First-principles data

## 4H-SiC [P63mc], Mg on Si's site next to N on C's site, 4H polytype, charge 0, spin 1/2, on the hexagonal site of C and the quasi-cubic site of Si, about C1 symmetry
HSE06 results
spin population summed over all C atoms: 0.91 electrons
spin population summed over all Mg atoms: 0.05 electrons
spin population summed over all N atoms: 0.01 electrons
spin population summed over all Si atoms: 0.03 electrons

## HfZrO4 [Pc], C on O's site next to La on Hf's site, polar orthorhombic phase, Hf and Zr in alternate (001) planes, charge 0, spin 1/2, on the O site with 2 Hf and 2 Zr at a mean 2.19 Å, about C1 symmetry
r²SCAN on HSE06 geometries results
remark: this charge is never the stable one
spin population summed over all C atoms: 0.59 electrons
spin population summed over all Hf atoms: 0.03 electrons
spin population summed over all La atoms: 0.02 electrons
spin population summed over all O atoms: 0.28 electrons
spin population summed over all Zr atoms: 0.09 electrons